tetragonal CdO2Pb (P4mm) (at 1 GPa) was studied in r2SCAN+rVV10, where its cell volume per atom equals 16.8 Å^3/atom.

Within PBE, trigonal N3Nb2Si (P-3m1) is found to have a cell volume per atom of 9.8 Å^3/atom.

Au2CuSn3 (P63/mcm) (+1% biaxial strain in the (0001) plane) was studied in PBEsol, where its cell volume per atom equals 21.4 Å^3/atom.

triclinic As6CoO18Sn (P1) was studied in PBE+U, where its cell volume per atom equals 16.8 Å^3/atom.